{"compound": "low-density amorphous InGaZnO4 (4.75 g/cm³)", "system": "In atom (bonded to 6 O at 2.15 to 2.27 Å), defect-free, quenched sample 1", "method": "LAK on r2SCAN geometries", "remark": "such values missed their lab check, which had only other elements; a learned potential made the glass", "¹¹⁵In quadrupolar coupling constant C_Q [MHz]": 156}